DFT results

Task: estimate the GFN1-xTB (tight binding) result for orthorhombic Ge3Si (space group Pmn2_1) (+0.75% strain applied along the [001] axis) (remark: doubtful: so small a gap may close between the k-points).
Answer: calculated band gap 0.07 eV

Task: estimate the revPBE result for Fe2P-type Pt2Ge (space group P-62m).
Answer: calculated band gap 0.00 eV

Task: estimate the LAK result for CaNi2P2 (space group I4/mmm).
Answer: calculated band gap 0.00 eV

Task: estimate the SCAN result for monoclinic ZnSn2GeO4 (space group Cm) (P = 8 GPa).
Answer: calculated band gap 1.31 eV

Task: estimate the GW (G0W0@PBE) result for beta-quartz-type beryllium difluoride.
Answer: calculated band gap 12.70 eV

Q: What does PBE0@PBE give for 18H-carborundum?
A: The calculated band gap is 3.59 eV.
In experiments on SiC (6H, P63mc), the band gap is 2.86 eV (298 K, indirect).

Task: estimate the HSE06@PBE result for SnMgO2 (space group P4mm) (at 4 GPa).
Answer: calculated band gap 1.61 eV

Q: What does HSE06@PBE give for hexagonal La2Si3O9 (space group P6_3/m) (remark: doubtful)?
A: The calculated band gap is 6.74 eV.